DFT results

We ran r²SCAN+D3(BJ)-ATM on Mg2TiGeO6 [C2/m] (on the lattice of Mg2SiGeO6) and found that its mean electronic relative permittivity is 4.357 and its long-wavelength refractive index (mean over directions) is 2.087.
We ran PBEsol on ZrGe [Cmcm, No. 63] (remark: without LO-TO splitting) and found that its top optical phonon is 254 cm⁻¹.
When Bi₂O₂Te [I4/mmm, No. 139] (-1.6% biaxial strain in the (110) plane) is calculated with MACE-MPA-0 (machine-learned potential), the volume is 20.2 Å³ per atom.
When MnFeAl [Fmm2, No. 42] is calculated with PET-OMat-S (machine-learned potential), the volume is 11.6 Å³ per atom.
We ran vdW-DF2 on RaSr₂Se₃ [P3̄m1, No. 164] and found that its calculated band gap is 2.21 eV.
We ran r²SCAN on LaSc₃S₄ [Pm3̄m, No. 221] (+0.75% biaxial strain in the (001) plane) and found that its density of states within about 0.2 eV of the Fermi level is 0.588 states/eV per atom, its energy relative to the unstrained cell is 1.757 meV/atom and its mean in-plane stress, positive in tension is 1.770 GPa.
We ran HSE06 on NiPSe [P3m1, No. 156] (on the lattice of NiPTe) and found that its density of states within about 0.2 eV of the Fermi level is 0.226 states/eV per atom and its mean Fermi velocity is 8.328 10⁵ m/s.
When RbBaCO3F [P-6m2] is calculated with r²SCAN (remark: doubtful), the hole mass (harmonic mean over directions) is 5.272 m_e.
When Lu2Se3 [P21/m] is calculated with HSE06, the volume is 25.1 Å³ per atom.
We ran MACE-MPA-0 (machine-learned potential) on Ga₃BN₂P₂ [P3m1, No. 156] and found that its volume is 13.9 Å³ per atom.
We ran HSE06 on ScInAl2N4 [P-4m2] (+1.2% biaxial strain in the (100) plane) and found that its calculated smallest direct gap is 3.009 eV.
When In₂Al₃GaAs₄P₂ [Cm, No. 8] (at 4 GPa) is calculated with HSE06, the lowest optical phonon at the zone centre (negative if imaginary) is 36.56 cm⁻¹.